Relaxed structures from a DFT study of S on C's site at the perfect screw dislocation in SiC (F-43m)

They can include metastable forms and reference structures, such as a clean host or a free molecule. Learned potentials proposed many of the starting structures, and made any amorphous part.

The defect in the dipole's cell (C287SSi288, charge +1, net moment 1 μB), relaxed in r2SCAN:
576
Lattice="16.3671 -15.1168 1.5399 15.8743 15.1168 -1.5401 0 0 12.3218" pbc="T T T"
Si 23.151 7.877 -0.742
C 10.642 7.187 -0.574
C 21.357 7.284 -0.584
Si 10.643 5.301 -0.521
Si 12.424 7.826 -0.466
Si 19.551 10.429 -0.458
C 14.235 4.706 -0.382
C 19.58 4.759 -0.431
Si 16.009 5.357 -0.375
C 16.001 7.243 -0.409
Si 17.778 7.892 -0.436
C 12.421 9.714 -0.44
C 17.771 9.78 -0.397
Si 14.197 10.363 -0.367
Si 14.261 2.82 -0.272
C 14.177 12.25 -0.257
Si 15.942 12.91 -0.224
C 10.922 -0.394 0.047
Si 31.351 0.308 0.015
Si 26.233 0.353 -0.007
C 15.884 14.796 -0.029
Si 4.426 0.369 0.068
Si 22.893 0.572 0.239
C 19.765 -2.813 0.311
Si 10.876 -2.282 0.296
C 4.376 2.249 0.298
Si 27.721 2.816 0.337
Si 21.53 -2.166 0.38
C 25.933 2.158 0.444
C 9.127 -2.99 0.524
Si 6.149 2.866 0.503
Si 9.094 -4.817 0.603
C 6.144 4.753 0.582
C 23.402 -5.349 0.665
Si 24.061 5.362 0.707
C 24.065 7.242 0.745
C 7.283 -5.359 0.845
Si 7.939 5.333 0.814
C 7.945 7.224 0.768
Si 25.2 -4.78 0.919
C 22.249 4.827 0.947
Si 9.742 7.813 0.927
C 25.179 -2.853 0.992
Si 20.459 7.917 0.993
C 20.458 9.804 1.038
Si 5.424 -2.135 1.145
C 8.271 -0.462 1.12
C 9.805 2.142 1.073
Si 22.238 2.992 1.056
C 11.553 4.679 1.063
Si 13.331 5.323 1.132
Si 18.68 5.387 1.117
C 13.324 7.21 1.091
C 18.678 7.273 1.088
Si 15.102 7.859 1.13
Si 11.527 10.334 1.089
C 3.651 -2.797 1.202
Si 26.974 -2.264 1.212
C 20.491 2.256 1.233
Si 11.576 2.791 1.176
C 16.907 4.737 1.176
C 15.093 9.745 1.165
Si 16.868 10.397 1.169
C 15.162 2.192 1.306
Si 16.925 2.85 1.284
C 16.842 12.284 1.281
C 26.915 -0.378 1.514
C 18.723 -0.295 1.543
Si 1.758 0.34 1.548
Si 9.947 0.264 1.461
Si 15.217 0.306 1.508
Si 20.442 0.358 1.482
C 13.469 -0.353 1.555
C 5.321 -0.256 1.576
Si 28.707 0.285 1.57
C 15.415 -12.922 1.75
Si 13.515 -2.237 1.746
Si 17.183 -12.266 1.772
C 17.077 -2.836 1.767
Si 18.837 -2.18 1.785
C 28.617 2.167 1.819
Si 3.479 2.875 1.841
C 17.157 -10.379 1.879
Si 13.585 -9.784 1.919
Si 18.933 -9.734 1.94
Si 15.348 -7.256 1.92
C 15.334 -5.371 1.882
Si 17.107 -4.722 1.881
C 11.753 -2.889 1.852
C 11.802 -10.425 1.987
C 13.569 -7.901 1.957
C 18.926 -7.846 1.966
C 20.706 -5.317 2.014
Si 11.764 -4.772 1.959
C 22.501 -2.784 2.047
Si 8.181 -2.248 2.01
Si 9.985 -7.28 2.125
Si 20.709 -7.211 2.063
C 9.985 -5.405 2.124
Si 22.496 -4.699 2.144
Si 7 0.444 2.106
C 7.055 2.307 2.096
Si 24.978 2.836 2.141
C 24.98 4.713 2.175
Si 23.153 7.89 2.341
Si 6.376 -4.691 2.448
C 8.86 4.692 2.427
C 26.115 -5.423 2.466
C 6.386 -2.791 2.541
Si 8.861 2.801 2.494
Si 21.348 5.426 2.524
C 10.643 7.192 2.508
C 21.356 7.298 2.505
Si 24.295 -2.251 2.572
Si 23.056 0.504 2.597
C 23.168 2.367 2.553
Si 10.648 5.305 2.56
Si 12.425 7.828 2.614
Si 17.777 7.891 2.645
C 12.421 9.716 2.64
Si 19.548 10.425 2.624
C 27.884 -2.895 2.734
C 14.231 4.701 2.699
C 19.576 4.769 2.652
Si 16.006 5.354 2.706
C 15.999 7.241 2.672
C 17.769 9.777 2.684
Si 14.197 10.364 2.714
Si 2.733 -2.174 2.806
Si 29.653 -2.241 2.842
C 12.48 2.158 2.781
C 17.822 2.228 2.847
Si 14.253 2.813 2.81
Si 19.583 2.887 2.768
C 14.176 12.251 2.823
Si 15.942 12.91 2.858
C 29.619 -0.354 3.047
C 21.398 -0.253 3.047
Si 12.531 0.277 3.044
Si 17.847 0.341 3.047
C 10.73 -0.377 3.133
C 2.636 -0.291 3.055
C 16.111 -0.323 3.078
Si 31.367 0.308 3.086
Si 4.37 0.36 3.139
C 15.886 14.796 3.056
Si 26.074 0.281 3.156
C 18.08 -12.891 3.29
Si 14.518 -12.295 3.328
C 14.415 -2.867 3.303
Si 16.173 -2.208 3.271
C 14.483 -10.409 3.435
Si 16.26 -9.76 3.429
C 18.014 -5.338 3.447
Si 14.437 -4.751 3.415
C 19.764 -2.799 3.389
Si 10.833 -2.252 3.376
C 4.374 2.25 3.378
Si 27.707 2.802 3.425
C 19.83 -10.358 3.488
C 16.247 -7.873 3.461
Si 12.672 -7.281 3.515
Si 18.025 -7.227 3.49
C 12.665 -5.4 3.484
Si 19.793 -4.694 3.51
Si 21.531 -2.138 3.452
C 24.385 -0.451 3.459
C 25.932 2.152 3.535
Si 10.899 -9.796 3.577
Si 21.609 -9.729 3.627
C 10.89 -7.919 3.62
C 21.609 -7.847 3.635
C 9.045 -2.818 3.601
Si 6.138 2.921 3.593
C 23.407 -5.366 3.74
Si 9.065 -4.739 3.681
C 6.14 4.781 3.669
Si 23.401 -7.254 3.792
Si 24.051 5.357 3.789
C 7.946 7.225 3.849
C 24.06 7.239 3.824
C 7.279 -5.339 3.927
Si 7.943 5.339 3.895
Si 25.219 -4.826 3.977
C 25.252 -2.99 4.04
C 22.248 4.792 4.027
Si 9.743 7.813 4.015
Si 22.247 2.92 4.116
C 11.547 4.67 4.146
Si 20.453 7.919 4.079
C 20.45 9.8 4.123
Si 5.425 -2.156 4.224
C 9.786 2.115 4.176
Si 13.328 5.319 4.214
Si 18.676 5.389 4.201
C 13.322 7.208 4.172
C 18.675 7.273 4.171
Si 15.101 7.858 4.212
C 15.093 9.745 4.246
Si 11.526 10.329 4.174
C 3.651 -2.807 4.281
Si 27.006 -2.285 4.287
C 20.483 2.259 4.307
Si 11.566 2.777 4.265
C 16.904 4.738 4.258
Si 16.869 10.398 4.25
C 15.16 2.193 4.385
Si 16.923 2.852 4.366
C 16.844 12.286 4.362
C 27.049 -0.395 4.548
Si 20.496 0.372 4.535
C 13.465 -0.356 4.605
C 5.262 -0.29 4.633
C 18.749 -0.285 4.613
Si 1.763 0.34 4.639
Si 15.21 0.305 4.574
Si 28.75 0.277 4.633
Si 6.981 0.417 4.621
Si 9.9 0.239 4.72
C 15.419 -12.923 4.83
C 17.078 -2.832 4.849
Si 13.51 -2.241 4.815
Si 17.185 -12.267 4.852
C 11.748 -2.896 4.91
Si 18.84 -2.171 4.863
C 28.625 2.16 4.896
Si 3.479 2.875 4.924
C 17.158 -10.381 4.959
Si 13.582 -9.787 5.002
Si 18.933 -9.737 5.02
C 13.569 -7.902 5.039
C 18.924 -7.851 5.046
Si 15.347 -7.256 5.002
C 15.335 -5.37 4.965
Si 11.761 -4.777 5.027
Si 17.109 -4.72 4.962
C 11.801 -10.43 5.071
Si 20.706 -7.22 5.14
C 20.699 -5.332 5.09
C 22.486 -2.829 5.096
Si 9.982 -7.283 5.189
C 9.981 -5.406 5.173
Si 22.487 -4.721 5.21
C 24.376 -0.467 5.16
C 7.044 2.239 5.154
Si 24.955 2.808 5.195
Si 8.174 -2.3 5.269
C 24.967 4.698 5.253
Si 23.149 7.879 5.422
Si 6.366 -4.704 5.538
Si 24.296 -2.313 5.457
C 8.851 4.687 5.506
C 26.116 -5.43 5.555
C 6.367 -2.818 5.644
C 8.264 -0.471 5.608
C 23.151 2.273 5.596
Si 8.84 2.794 5.572
Si 10.644 5.299 5.641
Si 21.349 5.416 5.592
C 10.643 7.184 5.589
C 21.354 7.289 5.583
C 19.575 4.766 5.733
Si 12.424 7.826 5.696
Si 17.777 7.894 5.728
C 12.421 9.712 5.723
Si 19.55 10.43 5.707
C 27.89 -2.904 5.824
Si 19.585 2.883 5.839
C 14.235 4.707 5.781
Si 16.008 5.358 5.789
C 16 7.244 5.754
C 17.77 9.781 5.767
Si 14.196 10.362 5.795
Si 2.737 -2.168 5.888
Si 29.653 -2.243 5.926
C 12.498 2.162 5.863
C 17.822 2.227 5.927
Si 14.26 2.82 5.891
C 14.177 12.248 5.906
Si 15.941 12.909 5.939
Si 26.035 0.24 6.04
C 29.624 -0.357 6.133
C 2.666 -0.285 6.142
C 21.342 -0.308 6.095
Si 12.614 0.277 6.124
Si 17.851 0.341 6.116
Si 23.043 0.451 6.068
C 15.887 14.795 6.134
C 10.921 -0.394 6.21
C 16.102 -0.321 6.157
Si 31.364 0.306 6.172
Si 4.428 0.369 6.23
C 18.08 -12.891 6.373
Si 14.517 -12.296 6.408
C 14.407 -2.863 6.383
Si 16.169 -2.207 6.351
C 14.484 -10.411 6.515
Si 16.259 -9.761 6.509
C 16.246 -7.876 6.541
C 18.012 -5.344 6.527
Si 14.432 -4.75 6.495
C 19.76 -2.817 6.464
Si 10.876 -2.281 6.458
Si 21.527 -2.17 6.505
C 4.377 2.249 6.459
Si 27.689 2.78 6.492
C 19.83 -10.357 6.57
Si 12.665 -7.281 6.596
Si 18.024 -7.231 6.569
C 12.656 -5.395 6.565
Si 19.789 -4.705 6.586
C 25.901 2.113 6.587
Si 10.887 -9.801 6.655
Si 21.608 -9.724 6.717
C 10.88 -7.912 6.7
C 21.608 -7.843 6.719
C 9.127 -2.99 6.686
Si 6.15 2.866 6.664
C 6.144 4.753 6.743
C 23.403 -5.36 6.816
Si 9.094 -4.816 6.765
Si 23.402 -7.251 6.872
Si 24.058 5.353 6.866
C 7.943 7.224 6.928
C 24.062 7.236 6.906
C 7.283 -5.357 7.007
Si 25.2 -4.781 7.036
Si 7.939 5.334 6.975
C 25.203 -2.892 7.075
C 22.254 4.793 7.094
Si 9.739 7.818 7.084
C 9.805 2.143 7.235
Si 22.253 2.936 7.173
C 11.552 4.681 7.227
Si 20.459 7.915 7.158
C 20.458 9.803 7.202
Si 11.52 10.337 7.247
Si 26.978 -2.264 7.348
Si 5.423 -2.134 7.308
C 8.27 -0.462 7.282
Si 11.575 2.793 7.339
C 16.907 4.737 7.339
Si 13.331 5.324 7.295
Si 18.68 5.387 7.281
C 13.322 7.212 7.255
C 18.678 7.273 7.252
Si 15.1 7.859 7.294
C 15.091 9.746 7.329
Si 16.866 10.397 7.332
C 3.65 -2.796 7.365
C 20.493 2.247 7.38
Si 16.926 2.851 7.448
C 16.839 12.284 7.445
C 15.162 2.193 7.469
C 26.938 -0.384 7.577
Si 9.947 0.265 7.623
Si 20.47 0.355 7.6
C 13.469 -0.353 7.718
C 5.32 -0.255 7.739
C 18.741 -0.296 7.695
Si 1.759 0.34 7.711
Si 15.218 0.306 7.673
Si 28.699 0.276 7.683
C 15.418 -12.924 7.911
Si 17.183 -12.266 7.933
C 17.08 -2.836 7.927
Si 13.516 -2.238 7.909
Si 18.843 -2.18 7.94
C 17.156 -10.381 8.04
C 15.334 -5.373 8.043
Si 17.108 -4.723 8.04
C 11.753 -2.89 8.014
C 28.609 2.158 7.972
Si 3.479 2.874 8.002
C 11.791 -10.444 8.146
Si 13.576 -9.795 8.079
Si 18.932 -9.736 8.101
C 13.566 -7.908 8.117
C 18.924 -7.85 8.127
Si 15.345 -7.259 8.08
Si 11.763 -4.773 8.12
Si 20.706 -7.216 8.221
C 20.701 -5.327 8.171
C 22.497 -2.818 8.176
Si 8.181 -2.248 8.172
Si 9.983 -7.284 8.286
C 9.984 -5.407 8.285
Si 22.489 -4.715 8.288
Si 7 0.444 8.268
C 7.055 2.308 8.258
Si 24.977 2.809 8.269
C 24.978 4.697 8.331
Si 23.06 0.481 8.506
Si 23.154 7.882 8.501
C 26.108 -5.417 8.615
Si 6.376 -4.692 8.61
Si 24.302 -2.305 8.578
C 8.859 4.695 8.589
C 6.385 -2.792 8.703
C 23.177 2.321 8.677
Si 8.86 2.802 8.655
Si 10.646 5.311 8.722
Si 21.358 5.4 8.676
C 10.638 7.202 8.671
C 21.36 7.281 8.664
C 19.581 4.76 8.812
C 15.999 7.241 8.834
Si 12.422 7.833 8.776
Si 17.776 7.89 8.807
C 12.413 9.722 8.803
C 17.769 9.777 8.846
Si 19.548 10.424 8.785
C 27.873 -2.89 8.893
C 24.476 -0.516 8.881
C 12.48 2.158 8.943
Si 19.594 2.876 8.918
C 14.231 4.702 8.861
Si 16.006 5.354 8.868
Si 14.191 10.367 8.876
Si 2.731 -2.174 8.97
Si 29.644 -2.24 9
C 17.83 2.225 9.007
Si 14.253 2.814 8.972
C 14.166 12.255 8.987
Si 15.935 12.911 9.021
C 29.603 -0.353 9.192
C 2.634 -0.292 9.219
C 16.122 -0.323 9.239
C 21.446 -0.262 9.168
Si 12.531 0.277 9.207
Si 17.865 0.338 9.202
Si 26.09 0.265 9.202
Si 31.357 0.307 9.242
C 15.873 14.797 9.218
C 10.729 -0.377 9.294
Si 4.369 0.36 9.302
Si 16.178 -2.209 9.432
C 18.08 -12.891 9.452
Si 14.508 -12.3 9.484
C 14.418 -2.868 9.464
C 19.777 -2.802 9.546
Si 10.833 -2.253 9.538
C 4.374 2.25 9.54
C 14.479 -10.413 9.595
C 19.829 -10.359 9.649
Si 16.257 -9.762 9.589
C 16.245 -7.875 9.621
Si 18.024 -7.229 9.649
C 12.665 -5.402 9.645
C 18.015 -5.339 9.607
Si 14.438 -4.753 9.575
Si 21.55 -2.142 9.576
Si 27.697 2.792 9.578
Si 10.893 -9.806 9.733
Si 12.669 -7.285 9.675
Si 19.794 -4.697 9.665
C 25.919 2.129 9.682
Si 21.609 -9.731 9.788
C 10.889 -7.926 9.78
C 21.607 -7.848 9.796
Si 9.064 -4.742 9.842
C 9.045 -2.82 9.762
Si 6.138 2.922 9.755
C 6.14 4.783 9.831
C 23.4 -5.366 9.9
Si 24.056 5.344 9.943
Si 23.399 -7.256 9.952
C 7.944 7.231 10.012
C 24.062 7.23 9.984
C 7.279 -5.344 10.088
Si 25.212 -4.824 10.122
Si 7.942 5.341 10.057
C 25.228 -2.968 10.176
C 22.261 4.759 10.184
Si 9.738 7.824 10.179
Si 20.456 7.912 10.235
C 9.785 2.115 10.337
Si 22.262 2.877 10.272
C 11.547 4.672 10.306
C 13.321 7.209 10.332
C 18.676 7.268 10.33
C 20.452 9.795 10.282
Si 11.52 10.336 10.338
C 3.65 -2.808 10.443
Si 26.994 -2.28 10.445
Si 5.424 -2.156 10.385
Si 11.565 2.778 10.426
C 16.907 4.735 10.418
Si 13.328 5.32 10.374
Si 18.68 5.383 10.358
Si 15.1 7.858 10.372
C 15.092 9.747 10.406
Si 16.868 10.399 10.41
C 15.164 2.192 10.545
C 20.496 2.245 10.464
Si 16.928 2.849 10.524
C 16.842 12.287 10.521
C 27.013 -0.383 10.701
Si 15.216 0.304 10.733
Si 20.534 0.367 10.675
C 13.469 -0.356 10.765
C 5.261 -0.29 10.795
C 18.778 -0.289 10.769
Si 1.756 0.34 10.801
Si 28.745 0.277 10.775
Si 6.981 0.417 10.783
Si 9.9 0.239 10.881
C 15.414 -12.924 10.988
Si 17.182 -12.268 11.011
C 17.087 -2.832 11.009
Si 13.512 -2.241 10.976
Si 18.852 -2.173 11.021
C 17.156 -10.382 11.119
C 15.337 -5.37 11.126
Si 17.111 -4.72 11.123
C 11.749 -2.897 11.07
C 28.621 2.162 11.055
Si 3.477 2.875 11.085
C 11.797 -10.437 11.231
Si 13.579 -9.791 11.161
Si 18.932 -9.738 11.181
C 13.568 -7.905 11.2
C 18.923 -7.852 11.207
Si 15.347 -7.257 11.162
Si 11.761 -4.778 11.188
Si 9.982 -7.287 11.347
Si 20.703 -7.224 11.302
C 9.981 -5.409 11.333
C 20.693 -5.334 11.253
C 22.475 -2.833 11.276
C 7.044 2.239 11.315
Si 22.474 -4.738 11.374
Si 8.174 -2.301 11.429
Si 24.962 2.803 11.36
C 24.969 4.692 11.416
S 24.376 -0.37 11.487
C 26.102 -5.404 11.725
Si 6.366 -4.706 11.697
Si 24.281 -2.499 11.66
Si 8.84 2.794 11.733
C 8.85 4.688 11.667
Si 21.353 5.41 11.745
C 6.367 -2.82 11.804
C 8.264 -0.471 11.768
C 23.142 2.287 11.824
C 27.87 -2.893 11.993
Si 2.736 -2.168 12.048
C 12.499 2.161 12.022
Si 19.591 2.876 11.998
Si 29.642 -2.241 12.092
C 17.827 2.224 12.087
C 29.592 -0.353 12.303
C 2.664 -0.285 12.302
C 16.108 -0.322 12.314
C 21.323 -0.302 12.299
Si 12.614 0.276 12.283
Si 17.86 0.338 12.271
C 18.077 -12.891 12.533
C 14.409 -2.863 12.543
Si 16.172 -2.207 12.509
Si 14.518 -12.295 12.565
C 14.484 -10.41 12.675
C 19.829 -10.357 12.73
Si 16.26 -9.761 12.669
C 16.247 -7.875 12.702
Si 18.024 -7.23 12.731
C 12.657 -5.395 12.726
C 18.013 -5.343 12.689
Si 14.433 -4.749 12.655
Si 10.889 -9.8 12.813
Si 12.666 -7.28 12.756
Si 19.789 -4.702 12.752
Si 21.608 -9.723 12.879
C 10.88 -7.912 12.861
C 21.608 -7.839 12.881
Si 23.402 -7.248 13.038
